Simulation summary

Q: What does DFT-HSE06 give for a Te_S center in corundum-type In₂S₃ (1 out of 24)?
A: The lattice parameter a is 6.621 Å, the c is 17.78 Å, the ⟨d⟩ from the doped site to its 4 NNs is 2.830 Å and the atomic volume change ΔΩ/Ω_0 is 1.813 %.